First-principles data

| Formula | Symmetry | Case | Functional | Result |
|---|---|---|---|---|
| Sn3Pb3C4Ge2 | Pmm2 | -3% uniaxial strain along [100] | DFT-r2SCAN | distance from germanium to the furthest atom in its first coordination sphere 2.695 Å; average lateral strain 0.744 % |
| PdTiGe | No. 62 | at 5 GPa | DFT-r2SCAN | distance from germanium to the furthest atom in its first coordination sphere 2.774 Å; volumetric strain -2.818 % |
| gamma-GeTe | Pnma | - | r2SCAN+rVV10 | distance from germanium to the furthest atom in its first coordination sphere 3.160 Å |
| GeSiC | No. 46 | at 3 GPa | DFT-r2SCAN | distance from germanium to the furthest atom in its first coordination sphere 2.134 Å; volumetric strain -2.720 % |
| Ge4SiC5 | Cm | +1.5% uniaxial strain along [010] | DFT-r2SCAN | distance from germanium to the furthest atom in its first coordination sphere 2.022 Å; average lateral strain -0.296 % |
| SnGeS₂Se₂ | No. 8 | (100)-plane biaxial strain: -1% | HSE06+D3 | distance from germanium to the furthest atom in its first coordination sphere 2.535 Å; lattice strain perpendicular to the (100) planes 0.537 % |
| ZrGe | Pnma | -1.5% biaxial strain in the (001) plane | DFT-r2SCAN | distance from germanium to the furthest atom in its first coordination sphere 3.029 Å; lattice strain perpendicular to the (001) planes 0.854 % |
| Ge5Se7 | C2/m | +3% uniaxial strain along [100] | DFT-r2SCAN | distance from germanium to the furthest atom in its first coordination sphere 3.324 Å; average lateral strain -0.786 % |